Simulation summary

crystal & case & method & remark & vertical transition level for charge +2 to +1 above the VBM of 4H-SiC [eV] & relaxation energy after the vertical transition from charge +2 to +1 [eV] & mass-weighted atomic displacement on charge capture or emission, ΔQ (+2/+1) [amu^½ Å] \\
\hline
interstitial C near the interface of nitrided SiO2 on 4H-SiC(11-20) & 0.1 Å into the amorphous SiO2 from interface 2, bonded to 1 H + 1 N + 1 Si at charge +2, bonded to 1 O + 2 Si at charge -2 & HSE06 & one site in one model; the defect moves or rebonds away from this site; this method missed its lab check & 1.14 & 0.94 & 2.2 \\